| formula | system | theory | remark | result |
|---|---|---|---|---|
| amorphous In-Ga-Zn oxide (In:Ga:Zn = 3:1:2) | In atom (bonded to 5 O at 2.10 to 2.13 Å), defect-free, quenched sample 4 | r2SCAN with semicore states | such values missed their lab check, which had only other elements; a learned potential made the glass | ¹¹⁵In quadrupolar coupling constant C_Q 352 MHz |
| gaseous GeEt3 | name: triethylgermanium | ωB97M-V without VV10//ωB97X-D3(BJ) | not checked against measurements | mean static electronic polarizability volume α′ 16.7 Å^3 |
| Hf-substituted anatase TiO2 (3 Hf on Ti sites per 8 formula units) | one quasi-random cell, stress-free, space group P2 | r2SCAN+rVV10 | not checked against measurements | shortest cell length 3.849 Å; middle value of the three lattice constants 3.849 Å; lattice constant along the longest crystallographic axis 9.953 Å; formula-unit volume 36.87 Å^3; maximum ionic displacement relative to the ideal sites 0.12 Å |
| monoclinic ZrO2(-111), hydroxylated (4.5 bridging OH per nm²) | reaction O-H* + Hf(NMe2)4 → O-Hf(NMe2)3* + HNMe2 (Hf(NMe2)4 = tetrakis(dimethylamido)hafnium) at a full inhibitor layer of bis(dimethylamino)dimethylsilane (bound by SiMe2(NMe2)2 + H* → SiC4H12N* + C2H7N; 2.3 per nm²), 1.33 nm² cell | rev-vdW-DF2//r2SCAN+rVV10 | not checked against measurements; from a constrained structure, not a true saddle; the reference layer relaxed to a lower form | transition-state energy relative to the separated reactants 5.15 eV; activation energy from the adsorbed state 5.63 eV; change in transition-state energy due to the inhibitor (inhibited − uninhibited, most favorable site on each) 7.04 eV |
| amorphous In-Ga-Zn-O (In:Ga:Zn = 2:3:1) | O atom (of a hydroxyl; neighbours Ga at 2.02 Å (which has 5 O), Ga at 2.06 Å (5 O), Zn at 2.06 Å (5 O); H at 0.985 Å; 0.98 Å from the defect) at interstitial H (charge +1; as a hydroxyl; nearest metals Ga at 2.6 Å, Zn at 2.6 Å, Ga at 2.6 Å, Ga at 2.9 Å and Ga at 3.3 Å) | LAK on r2SCAN geometries | such values missed their lab check; a learned potential made the glass | oxygen-17 quadrupolar coupling C_Q -5.80 MHz; EFG asymmetry parameter η 0.26 |
| gaseous Cr(acac)3 | from the crystal with space group P21/c, 4 formula units per primitive cell | r2SCAN on an unrelaxed geometry taken from a crystal | - | energy of the S = 1/2 state relative to the S = 3/2 state 107 kJ/mol; energy of the S = 5/2 state relative to the S = 3/2 state 311 kJ/mol |
| gas-phase reaction AlMeCl2(OMe2) → AlMeCl2 + Me2O | - | PBE0-D3(BJ) | this method missed its lab check | BDE at 298 K 111.5 kJ mol⁻¹; ΔrS(298 K, 1 bar) 157 J/(mol K) |
| amorphous In-Zn-O with In:Zn = 1:2 | H atom (neighbours Zn at 1.66 Å (which has 4 O), Zn at 1.78 Å (3 O); nearest O at 2.28 and 2.42 Å) at interstitial H (charge 0; as H on metal; nearest metals Zn at 1.7 Å, Zn at 1.8 Å, In at 2.8 Å, Zn at 2.9 Å and Zn at 3.3 Å) | HSE06 on r2SCAN geometries | a learned potential made the glass; the structure isn't a minimum in HSE06; this form is never the stable one in HSE06 | one-third of the trace of the ¹H hyperfine tensor 631 MHz; smallest-magnitude principal value of the ¹H hyperfine tensor 629 MHz; A_mid(¹H) (hyperfine principal value of intermediate magnitude) 631 MHz; ¹H HFCC (largest-magnitude principal component) 633 MHz |